Rh thermal ALD process Rh(CH₂CHCH₂)₃/O₂/H₂ on Rh(211), doses: 10 Pa for 2 s then 100 Pa for 10 s then 100 Pa for 10 s, with 5 s purges by a mean-field microkinetic model on optB88-vdW//rev-vdW-DF2 (worse than guessing on published processes) (remark: this model missed its lab check; every site acts as a step edge in the model; the precursor already loosens a ligand as it lands; the model has no sink for the precursor's carbon, so any that stays limits growth; saturation is unsure, as dense layers rebuild the surface) → T_low of the atomic layer deposition window, scanned from 50 to 400 °C 50 °C
thermal Ru ALD on the Ru(0001) surface with Ru(PhEt)(1,3-CHD) precursor followed by HCOOH co-reactant, doses: 10 Pa for 2 s then 100 Pa for 10 s, with 5 s purges, PhEt: ethylbenzene, chd: 1,3-cyclohexadiene by a mean-field microkinetic model on rev-vdW-DF2 (worse than guessing on published processes) (remark: this model missed its lab check; the model has no sink for the precursor's carbon, so any that stays limits growth; rests on which adsorbates are assumed to crowd each other; the precursor may go on decomposing, so the real window may end far lower; the film may be impure) → T_low of the atomic layer deposition window, scanned from 50 to 400 °C 400 °C
Mo(allyl)Cp(CO)2/O₂/H₂ thermal ALD process for Mo on Mo(321), doses: 10 Pa for 2 s then 100 Pa for 10 s then 100 Pa for 10 s, with 5 s purges by a mean-field microkinetic model on RPBE//rev-vdW-DF2 (worse than guessing on published processes) (remark: this model missed its lab check; every site acts as a step edge in the model; the precursor already loosens a ligand as it lands; the model has no sink for the precursor's carbon, so any that stays limits growth; temperatures at which the model couldn't be solved count as giving no growth; saturation is unsure, as dense layers rebuild the surface) → T_low of the atomic layer deposition window, scanned from 50 to 400 °C 250 °C
iridium thermal ALD on Ir(111) with [Ir(η⁵-C5H4Me)(η⁴-1,3-C6H8)] as the metal source and NH₃ as the counter-reactant, doses: 10 Pa for 2 s then 100 Pa for 10 s, with 5 s purges, chd: 1,3-cyclohexadiene by a mean-field microkinetic model on optB88-vdW//rev-vdW-DF2 (worse than guessing on published processes) (remark: this model missed its lab check; the model has no sink for the precursor's carbon, so any that stays limits growth) → T_low of the atomic layer deposition window, scanned from 50 to 400 °C 400 °C